Calculated properties

defect complex of an oxygen vacancy and an added nitrogen atom near the a-Al2O3/a-InGaZnO4 heterointerface, 2.5 Å from interface 2 on the amorphous InGaZnO4 side / hybrid DFT (HSE06) (remark: one site in one model; the defect moves or rebonds away from this site; an unsure charge correction; this method missed its lab check) / (+5/+4) charge transition level above the VBM of amorphous InGaZnO4 1.34 eV
N2O* → N2* + O* on acac-precovered Mo(110) (2.3 acac/nm²), 1.75 nm² cell, acac: acetylacetonate / optB88-vdW//rev-vdW-DF2 (remark: the same calculation in rev-vdW-DF2 missed its lab check on clean surfaces' barriers; the layer has a lower arrangement that the search missed; the layer rearranges into a higher form than its reference, and a lower one may exist) / ETS − E(gas-phase reactant) -2.92 eV
low-density a-InGaZnO4 (ρ = 5.53 g/cm³), O atom (neighbours Ga at 1.89 Å (which has 4 O), In at 2.06 Å (5 O), In at 2.16 Å (6 O)), pristine structure from quench run 6, 1 eV line broadening, absolute energy scale set by the measured peak of ZnO / r2SCAN with a full core hole (remark: such values missed their lab check; a learned potential made the glass) / oxygen K-edge XAS onset (0.25 Mb cross-section threshold) 531.71 eV / spectral centroid Ec of the oxygen K-edge absorption in the range 528 to 548 eV 538.34 eV / energy of the 1st of 2 peaks in the oxygen K-edge X-ray absorption spectrum 533.4 eV / O K-edge XAS peak position (peak 2 of 2) 536.7 eV
(2×1)-reconstructed Si(100) surface with each dimer atom capped by a single Cl, etch step (*Si)2(*SiCl)SiCl + H2O(g) → (*Si)2SiCl(OH) + *SiHCl (H2O breaking the Si-Si dimer bond), simulation cell of 1.18 nm² / RPBE//r2SCAN+rVV10 (remark: r2SCAN+rVV10 missed its lab check on barriers) / E(TS) − E(adsorbed reactants) 1.67 eV
pristine W(110), Zr atom (bonded to 3 N, H and 2 C, and to W of the surface) of intact adsorbed ZrCp(NMe2)3, at a coverage of 0.88/nm² / PBEsol ΔSCF on r2SCAN+rVV10 geometries (remark: not checked against measurements; partly dissociated, with a bond stretched by over 18%; less sure for a transition metal in a compound) / core-level Zr 3d5/2 binding-energy shift (relative to Zr bonded to 3 N and 5 C in gaseous ZrCp(NMe2)3, after adding the adsorbate-free surface's work function) -0.43 eV
SiI2N(CH3)2 on (110)-oriented tetragonal MoSi2 with a mixed Mo/Si terminating layer / rev-vdW-DF2 (remark: this method missed its lab check; an adsorbate has partly split; some starts fell apart, so it may be short-lived) / formation energy with respect to gaseous CH4, NH3, SiH4, HI and H2 -2.83 eV
gaseous AlMe3(py), name: trimethyl(pyridine)aluminium / binary-encounter-Bethe (BEB) theory on G0W0 levels//ωB97X-D3(BJ) (remark: this method missed its lab check) / total electron-impact ionization cross section at the peak 26.8 Å²
Sn-decorated (11-23)[1-100] symmetric tilt grain boundary in hcp Ru, with 1.21 solute atoms per square nanometre / DFT (r2SCAN) (remark: this method missed its lab check) / solute segregation energy from its most stable site in bulk Ru to the most favourable segregation site (negative for exothermic segregation) -1.34 eV
4H-SiC (space group P63mc), Na on C's site, 4H polytype, hexagonal (h) C site, charge +2, 1 unpaired electron, Na relaxed off the site, like an interstitial beside a vacancy, no free-carrier scattering, averaged over directions / PBEsol (partly with r2SCAN force constants) + T-matrix and Boltzmann transport (remark: the same calculation in r2SCAN missed its lab check on dopants that give free carriers; the defect's scattering is probably a little low; leaves out scattering by the defect's spin or reorientation; may not be converged in the phonon mesh; from a small supercell, whose images affect the defect strongly; rough, as a distortion around the defect is nearly unstable; sensitive to a small gap between the defect's levels) / kL (300 K, defect conc. 1e17 cm⁻³) 422 W m-1 K-1 / phonon heat conductivity for 1 × 10¹⁸ defects per cubic centimetre at room temperature 401 W m-1 K-1 / κL at room temperature with 1 × 10¹⁹ defects/cm³ 302 W m-1 K-1 / lattice heat conductivity for 1 × 10²⁰ defects per cubic centimetre at room temperature 133 W m-1 K-1
(Zn, Ti) co-doped layered hexagonal AlN with 8.33% Zn and 8.33% Ti on the cation sites, layers held flat, lattice-matched in plane to wurtzite (0001), biaxially strained by +1%, one SQS supercell (Al40Zn4Ti4N48) / DFT (LDA) (remark: not checked against measurements) / film energy relative to the wurtzite-type film 253.5 meV per formula unit
the aqueous half-reaction [Cu(C5H7O2)2(H2O)2] + e⁻ ⇌ [Cu(C5H7O2)2]⁻ + 2 H2O, ligand, in any protonation state: acetylacetonate / PBE0-D3(BJ)/SMD//B3LYP-D4 with no outer waters and a literature proton hydration energy (remark: the same calculation in ωB97M-V/SMD missed its lab check; the method's mean absolute error on like measurements is 0.38 V) / standard half-cell reduction potential versus SHE -0.46 V
cubic indium oxide, complex of Ti replacing In and Mg replacing In (Ti_In–Mg_In), charge +1, spin 1/2, on the In site with 6 O at a mean 2.18 Å and the In site with 6 O at a mean 2.19 Å, about C1 symmetry, nucleus: In with 6 O at 2.12 to 2.36 Å, 2.36 Å from the atom with the most spin / r2SCAN on HSE06 geometries (remark: a lower, rearranged state exists) / indium-115 quadrupole coupling constant eQV_zz/h 233 MHz / Voronoi atomic spin population ρ -0.003 electrons
w-aluminum nitride, W replacing Al (W_Al), charge -1, spin 2, about Cs symmetry, nucleus: Al with 4 N at 1.85 to 1.90 Å, 3.17 Å from the atom with the most spin, mean of 2 alike / PBEsol on HSE06 geometries (remark: sensitive to the k-mesh) / Voronoi atomic spin population ρ 0.030 electrons
WS2 (tungsten disulfide), S primary knock-on atom (PKA), 2H phase, W coordination 3, 150 atoms, 0 K, r2SCAN+rVV10 a and c, Miller-Bravais recoil direction [-1 0.04 0.96 0.42], 4° from the nearest bond, impact parameter 0.2 Å relative to the W atom 2.4 Å ahead, one trajectory, recoil energy 17.2 eV / r2SCAN molecular dynamics / recoil atom kinetic energy after 39.36 fs 6.68 eV / recoil atom kinetic energy after 58.39 fs 2.88 eV / recoil atom kinetic energy after 87.58 fs 0.62 eV / recoil atom kinetic energy after 135.36 fs 0.73 eV / recoil atom kinetic energy after 196.19 fs 0.60 eV / recoil atom kinetic energy after 297.05 fs 0.04 eV
rutile GeO2 (space group P42/mnm), Ga on Ge's site next to a vacancy of O, in its lowest form at each charge / hybrid DFT (HSE06) (remark: its two charges lie on unlike sites or axes; not checked against measurements) / trap level Et − Ev (+1/−1) 3.00 eV / ∂(ε(+1/-1) − E_VBM)/∂P 0 meV/GPa / pressure coefficient of the depth of the (+1/-1) charge transition level below the conduction band edge 53 meV/GPa
cleavage of the Si–C bond in Si(OH)2F-CH3, a molecular model of low-k organosilicate glass, by the NH2O⁻ ion in water, associative alternative to the lowest reaction path identified, at 1 M etchant with 3 more explicit waters / DLPNO-CCSD(T)/CBS//B3LYP-D4 plus ωB97M-V/SMD solvation (remark: this method missed its lab check) / Gibbs free energy barrier at 25 °C (largest rise from the reactants or any preceding minimum) 159.6 kJ mol⁻¹
monoclinic HfO2 (space group P21/c), Al on Hf's site next to Y on Hf's site, charge -2, atom: O with 1 Al at 1.86 Å, 1 Hf at 2.07 Å and 1 Y at 2.24 Å, 1.9 Å from the defect / DFT (r2SCAN) / QTAIM atomic charge of O in the ground state -1.45 e / defect-induced change in the Bader charge on oxygen -0.16 e
dissociation of adsorbed CH into C and H adatoms on Ir(111) with 9.7 preadsorbed O atoms per nm², in-plane cell area 1.03 nm² / harmonic transition-state theory on RPBE//rev-vdW-DF2 (remark: the layer rearranges into a higher form than its reference, and a lower one may exist; the barrier may be too high, as the path starts above the reactants' lowest state; the search may have missed a lower arrangement of the layer) / log₁₀ of the forward rate constant kf (s⁻¹) at 200 °C -4.1 / log₁₀ of the forward rate constant kf (s⁻¹) at 300 °C -1.0 / log₁₀ of the forward rate constant kf (s⁻¹) at 400 °C 1.1 / log₁₀(k_−1/s⁻¹), reverse step, per site with θ = 1 for each reacting adsorbate, T = 300 °C 12.6
hydroxylated β-Ga2O3(010), with 5.8 terminal OH and 5.8 bridging OH per nm², reaction O-H* + Sn(NMe2)4 → O-Sn(NMe2)3* + HNMe2 (first ligand exchange), 1.37 nm² cell / r2SCAN+rVV10 (remark: charges from the smooth valence density) / transition-state Bader charge of the reacting oxygen atom -1.30 e / transition-state Bader charge of the reacting hydrogen atom 0.56 e / transition-state Bader charge of the reacting tin atom 2.13 e / transition-state Bader charge of the reacting nitrogen atom -1.25 e
a-HfO2-coated WS2 monolayer, O atom (bonded to 3 Hf at 1.99 to 2.12 Å; 3.9 Å from the defect's centre; 3.3 Å into the amorphous HfO2 from the interface) at an O vacancy (charge +2; 2.1 Å into the amorphous HfO2 from the interface) in a stack / HSE06 ΔSCF on HSE06+D3(BJ) geometries (remark: atoms' shifts narrowly missed their lab check; one small model of the interface; includes a wider rearrangement of the stack) / ΔEB(O 1s) referenced to the average line position inside the a-HfO2 layer without the defect 0.85 eV
interstitial H near the Al2O3/InAs(001) interface, the InAs being In-terminated, 2.0 Å into the InAs from interface 2, the lower cation-terminated (001) face of InAs against Al2O3, bonded to 1 As at charge +1, bonded to 1 In at charge -1 / DFT (r2SCAN) (remark: one site in one model; includes a wider rearrangement of the stack; not converged with the cell's size; the same calculation in HSE06 missed its lab check) / effective correlation energy U for defect charge q = 0 -0.94 eV
vacant O site near the boundary between HfO2/SiO2 and a Si0.5Ge0.5(001) layer constrained to the in-plane Si lattice constant, 1.1 Å into the amorphous SiO2 from interface 1, the upper (001) face of Si0.5Ge0.5 against SiO2, total charge 0, reaction: Si-Si + H2O → Si-OH + H-Si / RPBE (remark: one path at one site in one model; may include a change elsewhere in the stack; not checked against measurements) / IS energy referenced to the separated reactants, neutral site and gas-phase H2O 0.23 eV / ETS − E(site⁰) − E(H2O, gas) 1.16 eV / ΔEFS vs. neutral site + H2O(g) -1.04 eV
cubic RuSi (ruthenium monosilicide) (space group Pm-3m), freestanding NW (wire axis ∥ [111], D = 0.87 nm), wire stoichiometry Ru12Si12, 24 atoms in the 1D unit cell / PBEsol on rescaled r2SCAN geometries / Fermi-level DOS per atom 0.716 states/(eV atom)
3C-SiC (F-43m) with Se on 1.56% of the C sites (7.6×10²⁰ cm⁻³), periodic array of neutral dopants, at the undoped r2SCAN lattice, no spin-orbit coupling / LAK on r2SCAN geometries (remark: not checked against measurements) / number of conduction-band electrons per donor 2